Simulation summary

Formula  System  Method  Remark  Result
gaseous SiH2F(NsBu2)⁺  doublet, cation of: (di-sec-butylamino)fluorosilane  ωB97X-D3(BJ)  -  stockholder (Hirshfeld) charge on Si 0.53 e; net Hirshfeld charge on each monatomic H ligand of the central Si -0.04 e; stockholder (Hirshfeld) charge on F -0.16 e; Hirshfeld charge on the di-sec-butylamido ligand 0.70 e; Hirshfeld ρ<sub>s</sub>(Si) 0.04; integrated spin density per monoatomic H ligand of the central Si (Hirshfeld partitioning) 0
gaseous Si(NMe2)3  name: tris(dimethylamido)silicon  ωB97X-D3(BJ)  -  stockholder (Hirshfeld) charge on Si 0.30 e; Hirshfeld charge on each NMe2 ligand -0.10 e; Hirshfeld ρ<sub>s</sub>(Si) 0.63; ρ<sub>spin</sub>(Hirshfeld) per NMe₂ ligand 0.13
gaseous SiF3(SMe)  name: trifluoro(methanethiolato)silane  ωB97X-D3(BJ)  -  stockholder (Hirshfeld) charge on Si 0.54 e; Hirshfeld partial charge on each fluorine atom -0.18 e; Hirshfeld charge on the methanethiolato ligand 0.01 e
gaseous SiCl3(dmae)⁻  doublet, anion of: trichloro(2-dimethylaminoethoxy)silane  ωB97X-D3(BJ)  -  stockholder (Hirshfeld) charge on Si 0.23 e; minimum Hirshfeld charge on a single Cl atom -0.34 e; most positive chlorine Hirshfeld atomic charge -0.26 e; Hirshfeld charge on the 2-dimethylaminoethoxo ligand -0.29 e; Hirshfeld ρ<sub>s</sub>(Si) 0.52; lowest spin population on an individual chlorine atom from Hirshfeld analysis 0.07
gaseous SiH2ClI  name: chloroiodosilane  ωB97X-D3(BJ)  -  stockholder (Hirshfeld) charge on Si 0.29 e; Hirshfeld partial charge on each hydrogen atom -0.06 e; stockholder (Hirshfeld) charge on Cl -0.12 e; stockholder (Hirshfeld) charge on I -0.06 e
gaseous SiMe3(NCO)⁻  doublet, anion of: (isocyanato)trimethylsilane  ωB97X-D3(BJ)  the ion is at best metastable  stockholder (Hirshfeld) charge on Si 0.37 e; Hirshfeld charge on each CH3 ligand -0.17 e; Hirshfeld charge on the isocyanato ligand -0.87 e; Hirshfeld ρ<sub>s</sub>(Si) 0.05; spin population (Hirshfeld) of each Me ligand 0.01; Hirshfeld spin population on the isocyanato ligand 0.91
gaseous SiCl2(OEt)⁺  singlet, cation of: dichloro(ethoxo)silicon  ωB97X-D3(BJ)  -  stockholder (Hirshfeld) charge on Si 0.69 e; Hirshfeld partial charge on each chlorine atom 0.11 e; Hirshfeld charge of the OEt ligand 0.10 e
gaseous SiCl2(PMe3)  name: dichloro(trimethylphosphine)silicon  ωB97X-D3(BJ)  -  stockholder (Hirshfeld) charge on Si 0.03 e; Hirshfeld partial charge on each chlorine atom -0.21 e; Hirshfeld charge on the trimethylphosphine ligand 0.40 e
gaseous Si(NEt2)⁻  triplet, anion of: (diethylamido)silicon  ωB97X-D3(BJ)  a ground state's spin is unsure; more diffuse functions might bind the anion more  stockholder (Hirshfeld) charge on Si -0.58 e; stockholder (Hirshfeld) charge of the diethylamido ligand -0.42 e; Hirshfeld ρ<sub>s</sub>(Si) 1.66; Hirshfeld spin population of the diethylamido group 0.34
gaseous SiCl2(thf)⁺  doublet, cation of: dichloro(tetrahydrofuran)silicon  ωB97X-D3(BJ)  -  stockholder (Hirshfeld) charge on Si 0.43 e; Hirshfeld partial charge on each chlorine atom -0.02 e; Hirshfeld charge on the tetrahydrofuran ligand 0.59 e; Hirshfeld ρ<sub>s</sub>(Si) 0.69; Hirshfeld spin population on each Cl atom 0.12; Hirshfeld spin population on the tetrahydrofuran ligand 0.08
gaseous SiH(OMe)  name: hydrido(methoxo)silicon  ωB97X-D3(BJ)  -  stockholder (Hirshfeld) charge on Si 0.25 e; Hirshfeld partial charge on the terminal hydrogen bound to the central silicon -0.12 e; sum of Hirshfeld atomic charges over the OCH3 ligand -0.13 e
gaseous SiF2(OtBu)  name: (tert-butoxo)difluorosilicon  ωB97X-D3(BJ)  -  stockholder (Hirshfeld) charge on Si 0.47 e; Hirshfeld partial charge on each fluorine atom -0.20 e; q<sub>Hirshfeld</sub>(OtBu) -0.07 e; Hirshfeld ρ<sub>s</sub>(Si) 0.74; Hirshfeld spin population on each F atom 0.07; spin population on t-BuO (Hirshfeld) 0.12